We ran r²SCAN+rVV10 on the reaction W-O + HF → W-F + H-O of one molecule with one W-O bond in WO₃ in the amorphous state (at one 1.71 Å bond picked for a low transition state, with the attacked W bonded to 5 O, and the leaving O to 1 W, in the product) (remark: a learned potential made the glass; other bonds change too; its cells are open ones, with large voids; the attacked bond doesn't fully break) and found that its partial charge of the attacked tungsten from Bader analysis is 3.06 e, its net Bader charge on the departing O is -1.11 e, its Bader effective charge of the F atom originating from the molecule is -0.74 e and its QTAIM charge of the transferred H atom is 0.66 e.